| Crystal | Method | Remark | Energy at the lower step edge relative to the terrace [eV] |
|---|---|---|---|
| Ir/Ir(111), single adatom at a B-type step | r2SCAN+rVV10 | - | -1.239 |
| a single Cu adatom at a B step (with a triangular microfacet), with Ti in every second site of its edge, of Cu(111) | r2SCAN+rVV10 | the slab's magnetism may be an artefact; the added element's arrangement is assumed | -0.786 |
| single Rh adatom at a B-type step on Rh(111) with Zn in every other edge site | RPBE | the adatom is metastable, as it's lower once it enters or rearranges the surface; the added element's arrangement is assumed | -0.709 |